Simulation summary

3R-molybdenum disulfide [R3m, no. 160] by HSE06 hybrid DFT => computed lowest direct bandgap 2.14 eV
BiTa₇O₁₉ [P-6c2, no. 188] by r2SCANh => computed lowest direct bandgap 4.38 eV, computed E_gap with SO coupling 3.99 eV, ρ 8.84 g/cc, E_hull (compound itself excluded from the hull) -11 meV/atom
Cu3VSeS3 [R3m] by HSE06 hybrid DFT => computed lowest direct bandgap 2.28 eV, computed E_gap with SO coupling 1.88 eV
La2TiNbO3N3 [Pm] by r2SCAN meta-GGA => computed lowest direct bandgap 1.73 eV, computed E_gap with SO coupling 1.70 eV
GaGe₂P [I-42d, no. 122] by HSE06 hybrid DFT => computed lowest direct bandgap 1.20 eV
Cu₂NiV₂O₈ [P2₁/c, no. 14] by HSE06 hybrid DFT => computed lowest direct bandgap 3.34 eV
LaCuO2 [P63/mmc] by HSE06 hybrid DFT => computed lowest direct bandgap 3.94 eV
NdSi3O [P-3m1] by HSE06 hybrid DFT (remark: 4f levels left out) => computed lowest direct bandgap 1.40 eV